Task: estimate the PBE result for the (001) facet of epsilon-iron monosilicide [P213] (6.7 Å slab) (remark: doubtful).
Answer: WF 4.60 eV

Task: estimate the HSE06@PBE result for the (100) facet of orthorhombic Ga2InN3 [Cmc21] (15.0 Å slab).
Answer: calculated E_g 2.09 eV

Task: estimate the MS2 result for the (0001) facet of alpha-quartz germanium dioxide [P3221] (9.6 Å slab) (remark: doubtful: it includes the strain energy of another functional's geometry).
Answer: surface formation energy 0.46 J m-2

Task: estimate the LDA+U result for the (100) facet of orthorhombic TiGeO4 [Pmn21] (4.4 Å slab).
Answer: conduction band minimum below the vacuum level 5.30 eV

Task: estimate the r2SCAN result for a substitutional Ti impurity at the Ta site in trigonal MoWTaP3 [P3m1] (substituted fraction x = 1/4).
Answer: substitutional energy -0.67 eV

Q: What does PBE+D3(BJ) give for a sheet of 4H-NbSe2 [P-6m2] (5 layers)?
A: The mean nearest-neighbour (NN) spacing is 2.594 Å, the thickness t measured between outermost atomic centres is 28.07 Å and the mean interlayer distance is 6.171 Å.

Q: What does HSE06@PBE give for a film, in (100) orientation, of CdSrGeTe4 (~13 Å thick, indexed on the ordered crystal's axes, outermost Te replaced by S)?
A: The conduction band minimum below the vacuum level is 4.38 eV.

Q: What does PBEsol+D3 give for a sheet of As2Se3 [C2/m] (2 layers)?
A: The conduction band minimum below the vacuum level is 4.29 eV.

Q: What does RPBE+D3 give for Sb2O2BrI [P4mm] (remark: doubtful)?
A: The hole effective mass m_h* harmonically averaged over directions is 0.578 m_0.

Q: What does PBEsol give for orthorhombic CdCaS2O8 [Amm2]?
A: The calculated lowest direct band-gap energy E_dir is 4.066 eV.

Q: What does vdW-DF-C09 give for tetragonal Pb2Mg2Ba [P4/nmm] (remark: doubtful)?
A: The electronic DOS in a window of about ±0.4 eV centered on the Fermi energy is 0.246 states/eV per atom.

Q: What does LDA give for monoclinic CuCo4IrMoW [Pm] (remark: doubtful: it includes the strain energy of another functional's geometry)?
A: The ΔH_f is -0.08 eV atom⁻¹.

Q: What does PBE give for the (0001) facet of corundum-type indium oxide (9.8 Å slab)?
A: The conduction band minimum below the vacuum level is 5.08 eV.
In the lab, In2O3 (Ia-3) shows an electron affinity of 4.3 eV.

Q: What does PBE give for the (11-20) facet of rhombohedral FePd (iron palladium) [R-3m] (6.7 Å slab)?
A: The electronic DOS in a window of about ±0.2 eV centered on the Fermi energy is 0.982 states/eV per atom, the spin polarization around the Fermi energy is -56.46 % and the maximum local spin moment is 2.990 μB.

Q: What does PBEsol give for a neutral H vacancy (11-fold site) in cotunnite-type CaH2 [Pnma] (24-atom cell)?
A: The average displacement of first-nearest-neighbor atoms away from the defect site is 0.006 Å and the maximum host-atom displacement is 0.052 Å.

Q: What does HSE06@PBE give for the (110) facet of anatase hafnium oxide [I41/amd] (7.1 Å slab)?
A: The conduction band minimum below the vacuum level is 2.18 eV.
In the lab, HfO2 (phase not stated) shows an electron affinity of 2.7 eV.

Task: estimate the r2SCAN result for trigonal WMo2O9 [P-3m1].
Answer: ΔH_f -2.06 eV atom⁻¹

Q: What does MACE-MPA-0 (machine-learned potential) give for the (110) facet of tetragonal Pt2GeSi [P4mm] (7.3 Å slab)?
A: The surface formation energy is 0.72 J m-2.

Q: What does PBE give for orthorhombic Ag3Au [Pmmn]?
A: The calculated E_g is 0.00 eV.

Q: What does PET-OMat-S (machine-learned potential) give for the (11-20) facet of hexagonal In3ScC3 [P-6m2] (9.5 Å slab)?
A: The surface formation energy is 0.23 J m-2.

Task: estimate the HSE06@PBE result for a sheet of GeC [P-6m2] (3 layers).
Answer: conduction band minimum below the vacuum level 3.11 eV

Task: estimate the PBE result for monoclinic Al3GaB2As4P2 [Cm].
Answer: calculated E_g 0.33 eV

Task: estimate the PBE result for the (110) facet of rock-salt rubidium hydride [Fm-3m] (12.6 Å slab) (remark: doubtful: it includes the strain energy of another functional's geometry).
Answer: surface formation energy 0.25 J m-2

Q: What does PBE give for the (010) facet of orthorhombic FeCo [Cmme] (5.9 Å slab)?
A: The electronic DOS in a window of about ±0.2 eV centered on the Fermi energy is 1.003 states/eV per atom, the spin polarization around the Fermi energy is -55.52 % and the maximum local spin moment is 2.625 μB.